DFT results

crystal, symmetry, functional, mean phonon frequency ⟨ω⟩ for Ti atoms [cm⁻¹], mean phonon frequency ⟨ω⟩ for Mn atoms [cm⁻¹], mean phonon frequency ⟨ω⟩ for Rh atoms [cm⁻¹], mean phonon frequency ⟨ω⟩ for Ge atoms [cm⁻¹]
TiMnRhGe, F-43m, r²SCAN, 258, 237, 183, 192